Computed values

* (0001)-oriented α-Al2O3 with its surface hydroxylated to 15.3 bridging OH per nm², I atom (in HfI3; bonded to Hf; accepting an H bond from O; one of 3 alike) of the adsorbed product of the step O-H* + HfI4 → O-HfI3* + HI, at a coverage of 0.73/nm²: r2SCAN ΔSCF on r2SCAN+rVV10 geometries (remark: not checked against measurements; the product may have lower forms) chemical shift ΔE_b of the iodine 3d5/2 binding energy relative to iodine bonded to hafnium in HfI4 vapour -2.95 eV, initial-state term of ΔE_B(I 3d5/2) relative to I attached to Hf in HfI4 gas -2.25 eV, final-state contribution to the I 3d5/2 core-level shift relative to I bonded to Hf in gas-phase HfI4 -0.70 eV